crystal, system, functional, remark, result
a-InGaZnO4 (cooling rate 270 K/ps), "O atom (bonded to 2 Ga and 1 Zn; 2.90 Å from the defect) at an O vacancy (charge +2; the missing O was bonded to 1 In, 1 Ga and 2 Zn; nearest metals In at 2.2 Å, Ga at 2.4 Å, Zn at 2.4 Å, Zn at 2.5 Å and In at 3.6 Å)", HSE06 on r²SCAN geometries, such values missed their lab check; a learned potential made the glass, quadrupole coupling C_Q of ¹⁷O 5.41 MHz
amorphous indium gallium zinc oxide with an atomic ratio of In:Ga:Zn = 1:1:2, "O atom (bonded to 1 Ga and 3 Zn; 3.19 Å from the defect) at interstitial H (charge -1; as H on metal; nearest metals Zn at 1.7 Å, In at 2.1 Å, Zn at 2.3 Å, Ga at 2.6 Å and In at 3.2 Å)", LAK on r²SCAN geometries, "such values missed their lab check; a learned potential made the glass; usually not the lowest form at this charge; the sign means little, as η is near 1", quadrupole coupling C_Q of ¹⁷O -1.46 MHz
amorphous Ga-Zn oxide (Ga:Zn = 1:5), "O atom (bonded to 4 Zn; 3.56 Å from the defect) at interstitial H (charge +1; as a hydroxyl; nearest metals Zn at 2.4 Å, Zn at 2.4 Å, Zn at 2.6 Å, Zn at 2.8 Å and Zn at 2.8 Å)", HSE06 on r²SCAN geometries, such values missed their lab check; a learned potential made the glass; includes a lasting rearrangement of the glass, quadrupole coupling C_Q of ¹⁷O -4.06 MHz
amorphous indium gallium zinc oxide with an atomic ratio of In:Ga:Zn = 2:2:1, "O atom (of a hydroxyl; neighbours In at 2.24 Å (which has 5 O), In at 2.25 Å (6 O), In at 2.37 Å (6 O); H at 0.993 Å; 0.99 Å from the defect) at interstitial H (charge -1; as a hydroxyl; nearest metals In at 2.6 Å, In at 2.8 Å, In at 2.9 Å, Ga at 3.0 Å and In at 3.1 Å)", HSE06 on r²SCAN geometries, "such values missed their lab check; a learned potential made the glass; the structure isn't a minimum in HSE06; metals trap two of the electrons, and in HSE06 such forms are almost never as stable as charge +1; includes a lasting rearrangement of the glass; the sign means little, as η is near 1", quadrupole coupling C_Q of ¹⁷O 5.39 MHz; field-gradient asymmetry η 0.86
amorphous indium gallium zinc oxide with an atomic ratio of In:Ga:Zn = 3:1:2, "O atom (bonded to 1 In, 1 Ga and 1 Zn at 1.85 to 2.16 Å), quenched sample no. 7, free of defects", r2SCAN, such values missed their lab check; a learned potential made the glass, quadrupole coupling C_Q of ¹⁷O 4.52 MHz; field-gradient asymmetry η 0.46
In2O3 in the amorphous state, "O atom (bonded to 4 In at 2.15 to 2.24 Å) (the lower in coupling of 2 such), quenched sample no. 3, free of defects", r2SCAN, such values missed their lab check; a learned potential made the glass, quadrupole coupling C_Q of ¹⁷O -3.02 MHz; field-gradient asymmetry η 0.32
amorphous In-Zn oxide (In:Zn = 2:1), "O atom (bonded to 1 In and 3 Zn; 3.85 Å from the defect) at interstitial H (charge +1; as a hydroxyl; nearest metals Zn at 2.3 Å, In at 2.6 Å, In at 2.6 Å, Zn at 2.6 Å and In at 2.9 Å)", r2SCAN, such values missed their lab check; a learned potential made the glass, quadrupole coupling C_Q of ¹⁷O -2.77 MHz; field-gradient asymmetry η 0.17
amorphous indium gallium zinc oxide with an atomic ratio of In:Ga:Zn = 5:1:3, "O atom (bonded to 4 In; 2.81 Å from the defect) at interstitial H (charge -1; as H on metal; nearest metals In at 2.0 Å, In at 2.1 Å, In at 2.3 Å, Zn at 2.8 Å and Ga at 3.4 Å)", HSE06 on r²SCAN geometries, such values missed their lab check; a learned potential made the glass; usually not the lowest form at this charge, quadrupole coupling C_Q of ¹⁷O -3.08 MHz
amorphous indium gallium zinc oxide with an atomic ratio of In:Ga:Zn = 1:3:6, "O atom (bonded to 4 Zn; 3.81 Å from the defect) at interstitial H (charge -1; as a hydroxyl; nearest metals Zn at 2.4 Å, Zn at 2.5 Å, Zn at 2.6 Å, Ga at 2.6 Å and Zn at 3.0 Å)", r2SCAN, "such values missed their lab check; a learned potential made the glass; metals trap two of the electrons, and in HSE06 such forms are almost never as stable as charge +1; includes a lasting rearrangement of the glass", quadrupole coupling C_Q of ¹⁷O 2.42 MHz; field-gradient asymmetry η 0.22
amorphous In-Zn oxide (In:Zn = 1:5), "O atom (bonded to 1 In and 3 Zn; 2.46 Å from the defect) at an O vacancy (charge +2; the missing O was bonded to 2 In and 2 Zn; nearest metals In at 1.8 Å, Zn at 2.2 Å, Zn at 2.5 Å, In at 2.9 Å and Zn at 3.2 Å)", LAK on r²SCAN geometries, such values missed their lab check; a learned potential made the glass, quadrupole coupling C_Q of ¹⁷O -2.35 MHz
amorphous In-Zn oxide (In:Zn = 1:1), "O atom (bonded to 2 In and 2 Zn at 1.93 to 2.26 Å), defect-free, quenched sample 2", HSE06 on r²SCAN geometries, such values missed their lab check; a learned potential made the glass, quadrupole coupling C_Q of ¹⁷O 2.62 MHz
amorphous GaZnO_x (Ga/Zn = 2/1), "O atom (bonded to 2 Ga and 1 Zn at 1.85 to 1.94 Å), quenched sample no. 1, free of defects", LAK on r²SCAN geometries, such values missed their lab check; a learned potential made the glass, quadrupole coupling C_Q of ¹⁷O 5.31 MHz
amorphous indium gallium zinc oxide with an atomic ratio of In:Ga:Zn = 5:1:6, "O atom (bonded to 4 In at 2.07 to 2.32 Å), quenched sample no. 3, free of defects", r2SCAN, "such values missed their lab check; a learned potential made the glass; the sign means little, as η is near 1", quadrupole coupling C_Q of ¹⁷O -1.69 MHz; field-gradient asymmetry η 0.96
amorphous indium gallium zinc oxide with an atomic ratio of In:Ga:Zn = 1:2:1, "O atom (bonded to 1 In, 1 Ga and 1 Zn; to 2 In, 1 Ga and 1 Zn without the defect; 2.92 Å from the defect) at an O vacancy holding one H (charge -1; as H on metal; the missing O was bonded to 1 In and 2 Ga; nearest metals In at 1.6 Å, Ga at 1.7 Å, Ga at 2.0 Å, Zn at 3.4 Å and In at 3.8 Å)", r2SCAN, "such values missed their lab check; a learned potential made the glass; metals trap two of the electrons, and in HSE06 such forms are almost never as stable as charge +1", quadrupole coupling C_Q of ¹⁷O -3.81 MHz; field-gradient asymmetry η 0.88
amorphous In-Zn oxide (In:Zn = 5:1), "O atom (bonded to 3 In and 1 Zn at 2.05 to 2.35 Å), defect-free, quenched sample 1", HSE06 on r²SCAN geometries, "such values missed their lab check; a learned potential made the glass; the sign means little, as η is near 1", quadrupole coupling C_Q of ¹⁷O 3.70 MHz
amorphous indium gallium zinc oxide with an atomic ratio of In:Ga:Zn = 4:2:3, "O atom (bonded to 2 In and 1 Zn; to 3 In and 1 Zn without the defect; 2.43 Å from the defect) at an O vacancy (charge +2; the missing O was bonded to 1 In, 1 Ga and 2 Zn; nearest metals Zn at 2.1 Å, In at 2.5 Å, Ga at 2.6 Å, Zn at 2.7 Å and Zn at 3.5 Å)", HSE06 on r²SCAN geometries, such values missed their lab check; a learned potential made the glass; includes a lasting rearrangement of the glass, quadrupole coupling C_Q of ¹⁷O 6.29 MHz
amorphous indium gallium zinc oxide with an atomic ratio of In:Ga:Zn = 4:1:1, "O atom (bonded to 2 In and 1 Ga; 3.47 Å from the defect) at an O vacancy (charge 0; the missing O was bonded to 2 In and 1 Ga; nearest metals In at 1.6 Å, In at 1.8 Å, Ga at 2.8 Å, In at 3.2 Å and In at 3.9 Å)", r2SCAN, such values missed their lab check; a learned potential made the glass; includes a lasting rearrangement of the glass, quadrupole coupling C_Q of ¹⁷O 4.85 MHz; field-gradient asymmetry η 0.35
amorphous GaZnO_x (Ga/Zn = 5/1), "O atom (bonded to 3 Ga and 1 Zn at 1.90 to 2.03 Å), quenched sample no. 1, free of defects", LAK on r²SCAN geometries, such values missed their lab check; a learned potential made the glass, quadrupole coupling C_Q of ¹⁷O -1.59 MHz
amorphous InGaO_x (In/Ga = 1/2), "O atom (bonded to 2 In and 1 Ga; 3.51 Å from the defect) at an O vacancy (charge +2; the missing O was bonded to 1 In and 2 Ga; nearest metals Ga at 1.8 Å, Ga at 2.2 Å, In at 2.7 Å, Ga at 3.5 Å and Ga at 3.5 Å)", HSE06 on r²SCAN geometries, such values missed their lab check; a learned potential made the glass; includes a lasting rearrangement of the glass, quadrupole coupling C_Q of ¹⁷O 5.18 MHz
amorphous indium gallium zinc oxide with an atomic ratio of In:Ga:Zn = 3:1:1, "O atom (bonded to 3 In and 1 Ga at 1.87 to 2.34 Å), quenched sample no. 4, free of defects", r²SCAN with semicore states, such values missed their lab check; a learned potential made the glass, quadrupole coupling C_Q of ¹⁷O 2.60 MHz
amorphous indium gallium zinc oxide with an atomic ratio of In:Ga:Zn = 1:1:4, "O atom (bonded to 4 Zn; 3.65 Å from the defect) at an O vacancy holding one H (charge +1; as H on metal; the missing O was bonded to 2 Ga and 1 Zn; nearest metals Zn at 1.9 Å, Ga at 1.9 Å, Ga at 1.9 Å, Ga at 3.2 Å and Ga at 3.4 Å)", LAK on r²SCAN geometries, "such values missed their lab check; a learned potential made the glass; the sign means little, as η is near 1", quadrupole coupling C_Q of ¹⁷O -2.71 MHz
Ga2O3 in the amorphous state, "O atom (bonded to 4 Ga; 2.96 Å from the defect) at an O vacancy holding one H (charge -1; as H on metal; the missing O was bonded to 3 Ga; nearest metals Ga at 1.6 Å, Ga at 1.6 Å, Ga at 2.1 Å, Ga at 3.3 Å and Ga at 3.4 Å)", LAK on r²SCAN geometries, "such values missed their lab check; a learned potential made the glass; metals trap two of the electrons, and in HSE06 such forms are almost never as stable as charge +1", quadrupole coupling C_Q of ¹⁷O 1.20 MHz
amorphous In-Ga-Zn oxide (In:Ga:Zn = 2:1:1), "O atom (bonded to 3 In and 1 Zn; 3.67 Å from the defect) at interstitial H (charge +1; as a hydroxyl; nearest metals Zn at 2.4 Å, Ga at 2.5 Å, In at 2.6 Å, In at 2.7 Å and In at 2.7 Å)", HSE06 on r²SCAN geometries, such values missed their lab check; a learned potential made the glass, quadrupole coupling C_Q of ¹⁷O 2.46 MHz
amorphous GaZnO_x (Ga/Zn = 1/1), "O atom (bonded to 3 Ga; to 3 Ga and 1 Zn without the defect; 3.89 Å from the defect) at an O vacancy (charge +2; the missing O was bonded to 1 Ga and 3 Zn; nearest metals Ga at 2.1 Å, Zn at 2.2 Å, Zn at 2.2 Å, Zn at 2.2 Å and Ga at 3.0 Å)", LAK on r²SCAN geometries, such values missed their lab check; a learned potential made the glass; includes a lasting rearrangement of the glass, quadrupole coupling C_Q of ¹⁷O 4.12 MHz